Calculated properties

orthorhombic CdPbSTe (No. 25) by PET-OMAD-S (machine-learned potential) → lowest ω_opt(Γ) (< 0 if imaginary) -98.55 cm⁻¹